First-principles data

formula & system & functional & remark & stable charge with the Fermi level at the VBM of amorphous InGaZn4O7 [e] & stable charge with the Fermi level at the CBM of amorphous InGaZn4O7 [e] \\
\hline
oxygen vacancy (V_O) close to the interface between amorphous Al2O3 and amorphous InGaZn4O7 & 5.0 Å into the amorphous InGaZn4O7 from interface 2, at a site bonded to 1 Ga + 3 In + 1 Zn & TASK & one site in one model; shallow levels aren't counted; a lower structure may be missing & 2 & 0.00 \\